{"formula": "gas-phase reaction Zn(N(CH3)2)(C2H5) → Zn(C2H5) + N(CH3)2", "xc": "a collision-limit estimate on r2SCAN-D4//PBE0-D3(BJ) with Lindemann falloff", "remark": "not checked against measurements", "upper bound on the rate constant as log10(k/s⁻¹), 300 °C, 100 Pa N2": -5.1}
{"formula": "aqueous cleavage of the Al-O bond of [Al(OH)3-OSi(OH)3]⁻ (a cluster model of a silicate of Al) by HF with H3O⁺", "case": "explicit solvation by 3 extra waters, 1 molar etchant in preassociated form, bond from metal to entering group formed first", "xc": "ωB97M-V/C-PCM//B3LYP-D4", "remark": "this method missed its lab check; includes the metal's uptake of water; the metal may hold too few waters; forms with a further bridge, which can be much lower, were left out", "Gibbs free energy of the reactant complex relative to the separated reactants at 25 °C [kJ mol⁻¹]": -64.1, "first transition-state free energy referenced to the reactants at infinite separation (aluminum–fluorine bond formation, 25 °C) [kJ mol⁻¹]": -29.3, "G(first intermediate) − G(separated reactants) at 25 °C (intermediate with the bond intact and a new non-water group on the metal) [kJ mol⁻¹]": -103.5, "Gibbs free energy change at 25 °C from the separated reactants to the second intermediate, with the bond intact and a new non-water ligand on the metal center [kJ mol⁻¹]": -72.9, "free energy at 25 °C of the third activated complex (cleavage of the Al-O bond) with the separated reactants taken as zero [kJ mol⁻¹]": -62.9, "G_rel of the product complex (25 °C, reference: infinitely separated reactants) [kJ mol⁻¹]": -83.7}